monoclinic HfO2 in P2_1/c, Al_Hf–Si_Hf, charge 0, spin 1/2, about C1 symmetry, nucleus: O with 1 Si at 1.66 Å and 2 Hf at 2.19 to 2.71 Å, 2.13 Å from the atom with the most spin / r²SCAN on HSE06 geometries (remark: a lower, rearranged state exists) / ¹⁷O NQCC 5.60 MHz / net spin within the atom's Voronoi cell 0.359 electrons
monoclinic ZrO2, point defect S_O, charge +1, spin 1/2, on the O site with 3 Zr at a mean 2.09 Å, about C1 symmetry, nucleus: O with 4 Zr at 2.18 to 2.28 Å, 2.86 Å from the atom with the most spin / r²SCAN on HSE06 geometries (remark: this charge is never the stable one) / ¹⁷O NQCC -0.66 MHz / net spin within the atom's Voronoi cell 0.051 electrons